First-principles data

## Sn2Al3Nb15 (space group P-4m2)
r2SCAN results
formation enthalpy: -0.2 eV atom⁻¹

## MgSe (magnesium selenide) (space group Pm-3n)
DD-RSH-CAM with spin-orbit coupling results
calculated DD-RSH-CAM minimum direct gap minus fundamental gap: 0.00 eV

## Sn2MgY3 (space group Pmc21)
r2SCAN results
volume per atom: 27 A^3/atom

## spinel V3O4
r2SCAN results
formation enthalpy: -2.5 eV atom⁻¹

## Rh3Si5 (space group C2/m), treated as non-magnetic
r2SCAN results
volume per atom: 15 A^3/atom

## VAlFe2O6 (space group Pna21)
r2SCAN+U results
net spin moment: 0.0 μ_B/atom

## MoTcP2 (space group P63/mmc)
r2SCAN results
bulk modulus B: 231 GPa

## NbCu3BaO5 (space group P2221)
HSE06 results
net spin moment: 0.0 μ_B/atom

## K2VO(SeO4)2 (space group Cc)
r2SCAN results
formation enthalpy: -1.5 eV atom⁻¹

## Eu2Cs3Cl9 (space group P-3m1)
r2SCAN+rVV10 results
volume per atom: 32 A^3/atom

## Mn2O3 (space group R-3), (2-1-16) surface
r2SCAN+U results
surface energy per unit area: 1.0 J/m²

## Ga5BaSi3 (space group P1)
r2SCAN results
net spin moment: 0.0 μ_B/atom

## AuCuSeO4 (space group P1)
r2SCAN+rVV10 results
formation enthalpy: -0.6 eV atom⁻¹

## ramsdellite manganese(IV) oxide (space group Pnma)
r2SCAN+U results
net magnetization μ_0M due to spin canting: 0.7 mT

## Rh6Mg5Sb (space group Immm)
r2SCAN results
shear modulus: 81 GPa
Young's modulus E: 203 GPa

## NiLa2SrTe5 (space group P21/m)
r2SCAN results
net spin moment: 0.1 μ_B/atom